Simulation summary

- Mo(110) (clean surface), surface Mo atom (bonded to 10 Mo, and to Cl of the adsorbate; level with the adsorbate-free surface's top heavy atom; one of 7 alike) beside the adsorbed product of the step TiCl3* → TiCl2* + Cl* (earlier: TiCl4 dissociates at its bond to Cl), surface coverage 0.89 nm⁻²: r²SCAN on r²SCAN+rVV10 geometries (remark: the product may have lower forms) atoms-in-molecules (AIM) charge on Mo in the ground state 0.12 e, net Bader charge of the core-ionized molybdenum atom, core-hole charge included -0.30 e, highest minus lowest initial-state Mo 3d5/2 core-level shift (CLS) among like atoms 0.09 eV
- uncovered Ru(0001) surface, reaction O2 → O* + O* (dissociative adsorption), 1.01 nm² slab cell: rev-vdW-DF2//r²SCAN+rVV10 (remark: not checked against measurements) reactant adsorption energy (negative if bound) -2.32 eV, reaction energy relative to the separated reactants -5.20 eV, E(product, best site found) − E(separated reactants) -5.80 eV
- amorphous oxide of In and Zn in the atomic ratio 1:3, Zn atom (bonded to 4 O at 1.98 to 2.05 Å), defect-free quenched configuration #2: DFT-r2SCAN (remark: such values missed their lab check; a learned potential made the glass) QCC C_Q for Zn-67 -13.8 MHz, quadrupolar asymmetry parameter η_Q 0.26
- bixbyite indium sesquioxide (space group Ia-3, no. 206), gold substitutional on indium (AuIn), charge +2, on the In site with 6 O at 2.18 Å, atom: Au with 6 O at 2.03 Å, part of the defect: HSE06 ΔSCF on r²SCAN geometries (remark: such values missed their lab check, which had only other elements; the frozen core may make Au's shifts too large) ΔE_B(Au 4f) relative to Au_In (q = 0) 3.13 eV
- gas-phase dissociative electron attachment e⁻ + Se(OH)(OEt) → Se(OEt) + OH⁻: CCSD(T)//ωB97X-D3(BJ) (remark: not checked against measurements) E_th (thermochemical, 0 K) 1.13 eV
- reaction cyclo[C(CH2CH3)(SiCl)CHCHCHCH]* → cyclo[C(CH2CH3)(Si)CHCHCHCH]* + Cl* on Ni/Si-terminated NiSi(010) (axes b < a < c): optB88-vdW//rev-vdW-DF2 (remark: not checked against measurements) ΔE_rxn (species adsorbed separately) 0.04 eV
- the aqueous cleavage of the Si-O bond of Si(NH2)2(OH)-OSiH3 (a cluster model of silicon oxynitride) by water, 3 further explicit waters, in pure water, associative path: PBE0-D3(BJ)/SMD//B3LYP-D4 (remark: this method missed its lab check; probably overstates the barrier, as another protonated group would leave first) effective activation Gibbs energy at 25 °C (maximum rise above the lowest preceding minimum, reactants and off-path minima included) 69.8 kJ/mol, lg(k/s⁻¹) per bond from Eyring theory in pure H2O at 25 °C 0.6
- amorphous SiO2 with 4.1 Si-CH3 per nm², band of the symmetric C-H stretch of CH3 bonded to Si (6 modes per cell), lateral cell size 1.5 nm²: r²SCAN+rVV10 (remark: such values missed their lab check in r2SCAN+rVV10; one small patch, and a learned potential made the glass) position of the band's lowest-lying mode in the harmonic approximation 3019 1/cm, maximum harmonic wavenumber among the band's modes 3062 1/cm
- amorphous In-Ga-Zn-O (In:Ga:Zn = 1:1:4), O atom (neighbours Zn at 1.95 Å (which has 4 O), Zn at 1.97 Å (4 O), Zn at 1.99 Å (2 O), Zn at 2.01 Å (3 O); 2.48 Å from the defect) at an O vacancy holding one H (charge -1; as H on metal; the missing O was bonded to 1 In and 3 Zn; nearest metals Zn at 1.6 Å, Zn at 1.8 Å, In at 2.0 Å, Zn at 2.1 Å and Zn at 3.5 Å): HSE06 ΔSCF on r²SCAN geometries (remark: not checked against measurements; a learned potential made the glass; it may ionize in a larger cell; metals trap two of the electrons, and in HSE06 such forms are almost never as stable as charge +1; without the cell's charged background, about 0.2 eV higher per unit of positive charge) O 1s core-level binding energy shift relative to the O average in the defect-free film -0.07 eV
- gas-phase reaction SiCl(CH3)3 + SiH(OSiH3)3 → SiH(CH3)3 + SiCl(OSiH3)3, second reactant: a molecular model of a hydride; surface modeled: silica: ωB97X-D3(BJ) ΔS‡ (298 K, 1 bar, singlet path, vs. separated reactants) -196.4 J/(mol K), ZPE(TS) − ΣZPE(isolated reactants) for the singlet path 5.6 kJ/mol
- V_O in amorphous In-Zn-O (In:Zn = 1:2 at. ratio), 156-atom cell, configuration 2, Fermi energy at the conduction band edge, ½O2 reference: DFT-HSE06 (remark: a learned potential made the glass; not checked against measurements; corrected for the glass's own relaxation) formation energy at the most stable site in charge state +2 1.55 eV, formation energy at the most stable site in charge state 0 2.28 eV
- an isolated pair of neutral Ag and Sb atoms, lowest electronic state found, head-on collision, by centre-of-mass energy: scalar-relativistic MP2 (remark: not checked against measurements) internuclear separation at closest approach for E = 1000 eV 0.719 Å
- rutile-phase TiO2 containing 2 Al in place of Ti and 1 vacant O site per 16 formula units, (100) epilayer, 0% biaxial strain, most stable atomic arrangement identified, sp. gr. Cm: DFT-PBEsol (remark: not checked against measurements; functionals give different space groups) deformation energy vs. the unstressed lattice 0.0 meV per formula unit, ½(σ_11 + σ_22) in the film plane (positive when tensile) 0.0 GPa
- non-crystalline HfO2 with 6.7 surface OH groups per square nanometer, reaction [C6H6N]* + Hf(MeCp)2Me2 → Me* + [C6H6N]Hf(MeCp)2Me (Hf(MeCp)2Me2 = dimethylbis(methylcyclopentadienyl)hafnium) at a full inhibitor layer of aniline (bound by aniline + OH* → C6H6N* + H2O; 4.2 per nm²), less one molecule per cell,, lateral cell area: 1.19 nm²: r²SCAN+rVV10 (remark: not checked against measurements; one patch of a glass that a learned potential made) ΔE_r for forming the adsorbed products from the non-interacting reactants -0.53 eV, energy of the separated products relative to the separated reactants 0.65 eV
- reaction Rh(CH3CH(CH2)CH3)F3* → Rh(CH3CH(CH2)CH3)F2* + F* on Al/Rh-terminated RhAl(110): optB88-vdW//rev-vdW-DF2 (remark: the same calculation in rev-vdW-DF2 missed its lab check) E_TS − E_IS, with the adsorbed reactant as initial state 0.35 eV
- NiCp2 adsorbed on Ir(111), with a quarter layer of O in fcc hollows (2×2), molecularly adsorbed at 0.98 per nm²: vdW-DF2 (remark: not checked against measurements; partly dissociated, with a bond stretched by over 18%) E_ads (negative for stable adsorption) -0.93 eV
- beta-MoB (space group Cmcm): r²SCAN with spin–orbit coupling + Boltzmann transport (remark: the same calculation in r2SCAN missed its lab check) ρ_ph along the a axis at 295 K 16.2 uOhm cm, electrical resistivity due to phonon scattering at 295 K, current along b 12.5 uOhm cm, ρ_c(295 K), phonon-limited 10.6 uOhm cm, direction-averaged phonon-limited resistivity at 295 K 12.7 uOhm cm
- ZrO2/SiO2 (IL)/Si(001), O atom (bonded to 2 Si at 1.61 to 1.64 Å with an angle of 125°; 2.3 Å into the amorphous SiO2 from the SiO2/ZrO2 interface nearest the channel's lower face) in a stack: DFT-HSE06 (remark: one small model of the interface) net charge on O from ground-state IAO population analysis -0.92 e
- aqueous cleavage of the Si-O bond of Si(OH)2-O in the ring Si(OH)2O(Si(OH)2O)2 (a cluster model of strained SiO2) by HF with H3O⁺, associative route in 1 M pre-associated etchant with 3 extra explicit solvent waters: r²SCAN-D4/SMD//B3LYP-D4 (remark: this method missed its lab check; in ωB97M-V/SMD it lies below a neighboring minimum, so is no barrier from that side) Gibbs free energy of the second transition state (H transfer) relative to the separated reactants at 25 °C 29.7 kJ/mol
- α-aluminium oxide (space group R-3c, no. 167), silicon substitutional on aluminum (SiAl), q = +1, n_def = 1 × 10²⁰ cm⁻³, no scattering by free carriers: PBEsol (partly with r²SCAN force constants) + T-matrix and Boltzmann transport (remark: the same calculation in r2SCAN missed its lab check on dopants that give free carriers) mean phonon-defect scattering rate at 2 THz (mass perturbation only) 0.00014 ns⁻¹, mean phonon-defect scattering rate at 3 THz (mass perturbation only) 0.00075 ns⁻¹, mean phonon-defect scattering rate at 4 THz (mass perturbation only) 0.0027 ns⁻¹, mean phonon-defect scattering rate at 6 THz (mass perturbation only) 0.024 ns⁻¹, mean phonon-defect scattering rate at 8 THz (mass perturbation only) 0.14 ns⁻¹, mean phonon-defect scattering rate at 12 THz (mass perturbation only) 0.22 ns⁻¹
- R3m InGaZnO4 with Hf substituted for 6.25% of the Ga atoms (7.7×10²⁰ cm⁻³), crystalline, separate Ga and Zn layers, periodic dopants (q = 0), undoped r2SCAN cell, w/o SOC: LAK on r²SCAN geometries (remark: the same calculation in HSE06 missed its lab check) calculated electron-induced band gap change in the pristine host (jellium model, equal carrier density) 0.010 eV, absorption-edge upshift ΔE (undoped host + jellium, same electron concentration n) 0.990 eV, optical effective mass m*_opt of the dopant-free host with as many extra electrons and a uniform neutralizing background 0.393 m₀, intraband plasma frequency of the pure host at equal electron doping with a homogeneous neutralizing background 1.64 eV
- isolated Na⁰–Te⁰ atom pair, lowest electronic state found, relative to the separated-atom limit: scalar-relativistic LDA (remark: not checked against measurements) pair interaction energy at an interatomic distance of 2.2 Å -1.294 eV, pair interaction energy at an interatomic distance of 2.4 Å -2.141 eV
- amorphous InGaZnO4 with a low mass density of 5.24 g cm⁻³, O atom (bonded to 3 In and 1 Zn; 3.34 Å from the defect) at interstitial H (charge +1; as a hydroxyl; nearest metals Zn at 2.4 Å, In at 2.5 Å, In at 2.7 Å, In at 2.7 Å and Zn at 3.6 Å): DFT-r2SCAN (remark: not checked against measurements; a learned potential made the glass; without the cell's charged background, about 0.2 eV higher per unit of positive charge; with the core hole its sign may differ) initial-state ΔBE(O 1s) vs. the O mean in the defect-free film 0.47 eV, ΔE_B(O 1s, initial state) with respect to the same site in the defect-free cell 0.24 eV
- perovskite SrTiO3, (110) film at +1% biaxial strain, space group Cc, pseudocubic axes a ≤ b, single domain at 0 K and fixed strain: DFT (LDA) (remark: the same calculation in r2SCAN+rVV10 missed its lab check; the cell is polar, so this may be a frozen ferroelectric's response; omits the quantum motion that keeps real SrTiO3 non-polar) smallest principal value of the zero-frequency dielectric tensor 317, second-largest principal static dielectric constant 430, static dielectric constant ε_s (largest principal component) 790